Calculated properties

1. diamond (carbon), S–vacancy pair (V_{C}–S_{C}), spin-polarized, total moment 0 μB at charge state 0 and 1 μB at charge state -1: HSE06 trap level Et − Ev (0/-1) 3.64 eV, trap depth Ec − Et (0/-1) 1.65 eV
2. a bilayer of SnSSe (S-Sn-Se from the bottom) on GaSe in AbbA BcA stacking, sites lettered from the bottom, anions in capitals, strained to a common lattice: rev-vdW-DF2 (remark: not checked against measurements) E_VBM − E_vac (top side) -5.759 eV, E_CBM − E_vac (top side) -5.331 eV
3. F⁻ attack on a Sc(OH)F(H2O)-OSc(OH)2(H2O) cluster representing Sc2O3 with Sc–O bond rupture in aqueous medium, explicit solvation by 3 further H2O, 1 mol dm⁻³ etchant, mechanism in which the metal first coordinates the new ligand: r²SCAN-D4/SMD//B3LYP-D4 (remark: this method missed its lab check; the metal has fewer neighbors than in many solids, so may react far more easily than its film; the metal may hold too few waters; ωB97M-V's barriers on metals are below measured ones; forms with a further bridge, which can be much lower, were left out) free energy of activation ΔG_act (25 °C, max. rise from reactants or any prior minimum) 40.3 kJ/mol, lg(k/s⁻¹) per bond from Eyring theory at 25 °C and c(etchant) = 1 mol/L 5.7
4. Au(100) + 11.9 F/nm² (adsorbed on the bare surface), reaction 1/2 F2(g) → F(surface), lateral cell area of 1.34 nm²: rev-vdW-DF2//r²SCAN+rVV10 (remark: r2SCAN+rVV10 missed its lab check; a rebuilt layer, which a real surface needn't reach) avg. reaction energy, zero to current coverage -1.70 eV, incremental reaction energy, averaged from 8.9 per nm² up to this coverage -1.49 eV